DFT results

HSE06 predicts that sodium on the potassium site (Na_K) (site 4 of 4) in potassium tin oxide K4SnO4 (space group P-1, no. 2) (on 1 of 16 sublattice sites) has a calculated widest gap near the Fermi level of 3.961 eV and a calculated gap between filled and empty levels of 3.961 eV.